Ti on the Sc site in rocksalt scandium mononitride (1 of 16 replaced) was studied in DFT (r2SCAN), where its density of states within about 0.4 eV of the Fermi energy equals 0.083 states/eV per atom.
Within rVV10, neutral Pd on the S site (site 2 of 3) in Nb2PdS6 (C2/m) (27-atom supercell) is found to have a density of states within about 0.4 eV of the Fermi energy of 0.198 states/eV per atom.
Within DFT-PBEsol, As on the Ge site in GeI2Sr4Te (P2/m) (1 of 4 replaced) is found to have a ΔE_sub of -1.56 eV.
Bi on the Se site in a sheet of S3SeSn2 (1 of 6 replaced) was studied in DFT (r2SCAN) (remark: doubtful), where its CBM depth below vacuum equals 5.79 eV.